Simulation summary

Q: What does collision-limit rate theory on PBE0-D3(BJ)//ωB97X-D3(BJ) give for the gas-phase ligand exchange TiHCpCl2 + AlH3 → TiH2CpCl + AlH2Cl (remark: not checked against measurements; no saddle was found, and the real rate may be far lower; the pair may be trapped as a complex)?
A: The log10 of an upper bound on the rate constant in cm³ molecule⁻¹ s⁻¹ (100 °C, high-pressure limit) is -12.8, the log10 of an upper bound on the rate constant in cm³ molecule⁻¹ s⁻¹ (200 °C, high-pressure limit) is -11.8, the log10 of an upper bound on the rate constant in cm³ molecule⁻¹ s⁻¹ (300 °C, high-pressure limit) is -11.2 and the log10 of an upper bound on the rate constant in cm³ molecule⁻¹ s⁻¹ (400 °C, high-pressure limit) is -10.7.

Task: estimate the collision-limit rate theory on r²SCAN-D4//ωB97X-D3(BJ) result for the gas-phase protolysis ZrF4 + H2O2 → Zr(OOH)F3 + HF (remark: the same calculation in ωB97M-V missed its lab check on rates; no saddle was found, and the real rate may be far lower).
Answer: log10 of an upper bound on the rate constant in cm³ molecule⁻¹ s⁻¹ (100 °C, high-pressure limit) -13.1, log10 of an upper bound on the rate constant in cm³ molecule⁻¹ s⁻¹ (200 °C, high-pressure limit) -12.3, log10 of an upper bound on the rate constant in cm³ molecule⁻¹ s⁻¹ (300 °C, high-pressure limit) -11.8 and log10 of an upper bound on the rate constant in cm³ molecule⁻¹ s⁻¹ (400 °C, high-pressure limit) -11.4